Calculated properties

Crystal, System, Functional, Remark, "log10 k at 100 °C (high-pressure limit, k in cm³ molecule⁻¹ s⁻¹)", "log10 k at 200 °C (high-pressure limit, k in cm³ molecule⁻¹ s⁻¹)", "log10 k at 300 °C (high-pressure limit, k in cm³ molecule⁻¹ s⁻¹)", "log10 k at 400 °C (high-pressure limit, k in cm³ molecule⁻¹ s⁻¹)"
gas-phase addition RuO4 + SiCl(CH3)3 → RuO3(Si(CH3)3(O))Cl, -, transition-state theory with Eckart tunneling on PBE0-D3(BJ)//ωB97X-D3(BJ), not checked against measurements; may be far slower at low pressure, -33.9, -29.7, -27.0, -25.1
the gas-phase protolysis Sc(Me-amd)Cp2 + CH3OH → Sc(Me-amd)(CH3O)Cp + CpH, "Me-amd: N,N'-dimethylacetamidinate", transition-state theory with Eckart tunneling on PW6B95-D3(BJ)//ωB97X-D3(BJ), the same calculation in ωB97M-V missed its lab check on rates, -22.4, -20.9, -19.9, -19.2